According to DFT-HSE06, the 3d5/2 core orbital of strontium in SrIrIn$_{2}$ [Cmcm, orthorhombic] has a BE relative to E$_{F}$ of 131.87 eV.
At the DFT-r2SCAN level, the 2p core orbital of silicon in dizirconium silicide (Zr$_{2}$Si) [I4/mcm, tetragonal] (reference: silicon, in space group 227) shows a BE relative to E$_{F}$ of 98.06 eV, a core-level ΔE$_{b}$ of -0.73 eV, an initial-state contribution to the core-level shift of -0.47 eV and a final-state part of the XPS binding energy shift of -0.27 eV.
According to DFT-HSE06, the 2p3/2 core orbital of phosphorus in BaNi$_{2}$P$_{2}$ [I4/mmm, tetragonal] has a BE relative to E$_{F}$ of 128.49 eV.
According to DFT-r2SCAN, the 2p core orbital of vanadium in 1T-vanadium(IV) sulfide [P$\bar{3}$m1, trigonal] (reference: vanadium, in space group 229) has a BE relative to E$_{F}$ of 512.45 eV, a core-level ΔE$_{b}$ of 0.35 eV, an initial-state contribution to the core-level shift of 1.32 eV and a final-state part of the XPS binding energy shift of -0.97 eV.
According to DFT-r2SCAN, the 4f core orbital of thorium in ThRhAl [P$\bar{6}$2m, hexagonal] (reference: thorium, in space group 225) has a BE relative to E$_{F}$ of 333.15 eV, a core-level ΔE$_{b}$ of 0.05 eV, an initial-state contribution to the core-level shift of -0.24 eV and a final-state part of the XPS binding energy shift of 0.30 eV.
According to DFT-r2SCAN, the Co 2p core level of Co2Si [Pnma] (reference: CoTe2, in space group 164) has a BE relative to E$_{F}$ of 778.15 eV, a core-level ΔE$_{b}$ of 0.09 eV, an initial-state contribution to the core-level shift of 0.29 eV and a final-state part of the XPS binding energy shift of -0.20 eV.
According to DFT-r2SCAN, the 1s core orbital of nitrogen in dimolybdenum nitride (Mo$_{2}$N) [I4$_{1}$/amd, tetragonal] (reference: TiN, in space group 225) has a BE relative to E$_{F}$ of 398.02 eV, a core-level ΔE$_{b}$ of 0.85 eV, an initial-state contribution to the core-level shift of 0.93 eV and a final-state part of the XPS binding energy shift of -0.08 eV.
At the DFT-r2SCAN level, the 2p core orbital of vanadium in alpha-V$_{3}$S (reference: vanadium, in space group 229) shows a BE relative to E$_{F}$ of 512.48 eV, a core-level ΔE$_{b}$ of 0.38 eV, an initial-state contribution to the core-level shift of 0.38 eV and a final-state part of the XPS binding energy shift of 0.00 eV.
According to DFT-r2SCAN, the 3d core orbital of zirconium in hexagonal zirconium(II) oxide [P$\bar{6}$2m, hexagonal] (reference: zirconium, in space group 194) has a BE relative to E$_{F}$ of 180.29 eV, a core-level ΔE$_{b}$ of 1.49 eV, an initial-state contribution to the core-level shift of 1.21 eV and a final-state part of the XPS binding energy shift of 0.28 eV.
According to DFT-r2SCAN, the 1s core orbital of boron in β-iron monoboride (reference: ZrB2, in space group 191) has a BE relative to E$_{F}$ of 187.97 eV, a core-level ΔE$_{b}$ of 0.07 eV, an initial-state contribution to the core-level shift of 0.32 eV and a final-state part of the XPS binding energy shift of -0.24 eV.
At the DFT-HSE06 level, the 1s core orbital of carbon in Ti$_{3}$AlC [Pm$\bar{3}$m, cubic] shows a BE relative to E$_{F}$ of 281.86 eV.
At the DFT-r2SCAN level, the 4f core orbital of platinum in Co$_{4}$Pt [I4/m, tetragonal] (reference: platinum, in space group 225) shows a BE relative to E$_{F}$ of 71.89 eV, a core-level ΔE$_{b}$ of 0.82 eV, an initial-state contribution to the core-level shift of 0.40 eV and a final-state part of the XPS binding energy shift of 0.42 eV.
According to DFT-r2SCAN, the 4f core orbital of tantalum in C40 tantalum disilicide [P6$_{2}$22, hexagonal] (reference: tantalum, in space group 229) has a BE relative to E$_{F}$ of 22.42 eV, a core-level ΔE$_{b}$ of 0.82 eV, an initial-state contribution to the core-level shift of 0.68 eV and a final-state part of the XPS binding energy shift of 0.14 eV.
According to DFT-HSE06, the Al 2p3/2 core level of D023 ZrAl3 [I4/mmm] has a BE relative to E$_{F}$ of 72.62 eV.
At the DFT-r2SCAN level, the 3d core orbital of rhodium in CrRh$_{3}$ [Pm$\bar{3}$m, cubic] (reference: rhodium, in space group 225) shows a BE relative to E$_{F}$ of 307.01 eV, a core-level ΔE$_{b}$ of -0.19 eV, an initial-state contribution to the core-level shift of -0.20 eV and a final-state part of the XPS binding energy shift of 0.01 eV.
At the DFT-HSE06 level, the 3d5/2 core orbital of molybdenum in Nb$_{5}$Mo [Cmmm, orthorhombic] shows a BE relative to E$_{F}$ of 225.87 eV.
At the DFT-r2SCAN level, the O 1s core level of Bi2NiO6 [P42/mnm] (reference: IrO2, in space group 136) shows a BE relative to E$_{F}$ of 528.07 eV, a core-level ΔE$_{b}$ of -1.93 eV, an initial-state contribution to the core-level shift of -2.23 eV and a final-state part of the XPS binding energy shift of 0.31 eV.
According to DFT-r2SCAN, the 4f core orbital of platinum in MoPt$_{2}$ [Immm, orthorhombic] (reference: platinum, in space group 225) has a BE relative to E$_{F}$ of 72.01 eV, a core-level ΔE$_{b}$ of 0.94 eV, an initial-state contribution to the core-level shift of 0.51 eV and a final-state part of the XPS binding energy shift of 0.42 eV.
At the DFT-r2SCAN level, the 2p core orbital of gallium in Ni$_{3}$Ga$_{4}$ [Ia$\bar{3}$d, cubic] (reference: gallium, in space group 64) shows a BE relative to E$_{F}$ of 1116.53 eV, a core-level ΔE$_{b}$ of 0.13 eV, an initial-state contribution to the core-level shift of 0.02 eV and a final-state part of the XPS binding energy shift of 0.11 eV.
According to DFT-r2SCAN, the 3d core orbital of yttrium in Y$_{4}$Mg$_{3}$Ni$_{2}$ [P2/m, monoclinic] (reference: yttrium, in space group 194) has a BE relative to E$_{F}$ of 155.89 eV, a core-level ΔE$_{b}$ of 0.09 eV, an initial-state contribution to the core-level shift of -0.06 eV and a final-state part of the XPS binding energy shift of 0.15 eV.
According to DFT-r2SCAN, the 2p core orbital of aluminum in Ti$_{3}$AlN [Pm$\bar{3}$m, cubic] (reference: aluminium, in space group 225) has a BE relative to E$_{F}$ of 72.10 eV, a core-level ΔE$_{b}$ of -0.60 eV, an initial-state contribution to the core-level shift of -0.84 eV and a final-state part of the XPS binding energy shift of 0.24 eV.
At the DFT-r2SCAN level, the 2p core orbital of chromium in NbCrGe [P$\bar{6}$2m, hexagonal] (reference: chromium, in space group 229) shows a BE relative to E$_{F}$ of 573.16 eV, a core-level ΔE$_{b}$ of -1.10 eV, an initial-state contribution to the core-level shift of -1.05 eV and a final-state part of the XPS binding energy shift of -0.04 eV.
At the DFT-r2SCAN level, the 2p core orbital of calcium in CaAu$_{4}$Sb$_{2}$ [Pnma, orthorhombic] (reference: calcium, in space group 225) shows a BE relative to E$_{F}$ of 345.94 eV, a core-level ΔE$_{b}$ of -0.26 eV, an initial-state contribution to the core-level shift of -0.75 eV and a final-state part of the XPS binding energy shift of 0.49 eV.
According to DFT-r2SCAN, the Pt 4f core level of Zr6Pt7Ga16 [Fm-3m] (reference: platinum, in space group 225) has a BE relative to E$_{F}$ of 72.74 eV, a core-level ΔE$_{b}$ of 1.67 eV, an initial-state contribution to the core-level shift of 0.98 eV and a final-state part of the XPS binding energy shift of 0.68 eV.
According to DFT-r2SCAN, the 3d core orbital of selenium in Sc$_{3}$Se$_{3}$S [I4$_{1}$32, cubic] (reference: 2H-NbSe2, in space group 194) has a BE relative to E$_{F}$ of 54.12 eV, a core-level ΔE$_{b}$ of 1.02 eV, an initial-state contribution to the core-level shift of 0.68 eV and a final-state part of the XPS binding energy shift of 0.35 eV.
At the DFT-HSE06 level, the Ni 2p3/2 core level of NiPtSi2 [P21/m] shows a BE relative to E$_{F}$ of 851.32 eV.
At the DFT-HSE06 level, the 3d5/2 core orbital of palladium in MoSi2-type Ti$_{2}$Pd shows a BE relative to E$_{F}$ of 334.72 eV.
At the DFT-r2SCAN level, the 2p core orbital of silicon in beta-zirconium monosilicide [Cmcm, orthorhombic] (reference: silicon, in space group 227) shows a BE relative to E$_{F}$ of 98.92 eV, a core-level ΔE$_{b}$ of 0.13 eV, an initial-state contribution to the core-level shift of 0.39 eV and a final-state part of the XPS binding energy shift of -0.25 eV.
According to DFT-r2SCAN, the 2p core orbital of scandium in Sc$_{5}$Ge$_{3}$ [P6$_{3}$/mcm, hexagonal] (reference: scandium, in space group 194) has a BE relative to E$_{F}$ of 398.58 eV, a core-level ΔE$_{b}$ of 0.28 eV, an initial-state contribution to the core-level shift of 0.18 eV and a final-state part of the XPS binding energy shift of 0.09 eV.
According to DFT-r2SCAN, the 2p core orbital of zinc in La$_{2}$RuZn [P2$_{1}$/m, monoclinic] (reference: zinc, in space group 194) has a BE relative to E$_{F}$ of 1021.16 eV, a core-level ΔE$_{b}$ of -0.64 eV, an initial-state contribution to the core-level shift of -0.40 eV and a final-state part of the XPS binding energy shift of -0.25 eV.
At the DFT-r2SCAN level, the 1s core orbital of lithium in Na$_{6}$LiCd [C2/m, monoclinic] (reference: lithium, in space group 229) shows a BE relative to E$_{F}$ of 55.48 eV, a core-level ΔE$_{b}$ of 0.78 eV, an initial-state contribution to the core-level shift of 0.78 eV and a final-state part of the XPS binding energy shift of -0.01 eV.
At the DFT-r2SCAN level, the 3d core orbital of palladium in LaPdIn$_{2}$ [Cmcm, orthorhombic] (reference: palladium, in space group 225) shows a BE relative to E$_{F}$ of 336.47 eV, a core-level ΔE$_{b}$ of 1.39 eV, an initial-state contribution to the core-level shift of 0.74 eV and a final-state part of the XPS binding energy shift of 0.65 eV.